Calculated properties

Formula	System	Method	Remark	Result
dimerized silicon (100)-(2×1) whose dimers each carry one hydrogen atom and one OH group, the latter always on the same side of the row	reaction O-H* + Ti(NMe2)4 → O-Ti(NMe2)3* + HNMe2 (first ligand exchange), slab area 1.18 nm² per cell	RPBE//r2SCAN+rVV10	not checked against measurements	adsorption energy before reaction (negative if bound) 0.95 eV; reaction energy (from the separated reactants to the separated products) -0.59 eV; reaction energy (from the separated reactants to the separated products, at the best site found) -0.72 eV; reaction energy (from the separated reactants to the adsorbed products, before desorption) -0.01 eV; desorption energy of the gaseous product -0.58 eV
the reaction Rh(CH2CHCH2)(CO)2* → Rh(CH2CHCH)(CO)2* + H* on Si-terminated MnP-type RhSi(011) (axes b < a < c) precovered with 12.6 H per nm²	1.58 nm² cell	harmonic transition-state theory on rev-vdW-DF2	this method missed its lab check on clean surfaces' barriers; the layer rearranges into a higher form than its reference, and a lower one may exist; may be too fast, as any rise to the separated fragments isn't counted	log10 of the forward rate constant in s⁻¹ (200 °C) -5.3; log10 of the forward rate constant in s⁻¹ (300 °C) -1.9; log10 of the forward rate constant in s⁻¹ (400 °C) 0.5; log10 of the reaction probability per collision from the gas (300 °C, if the layer doesn't block it) -8.2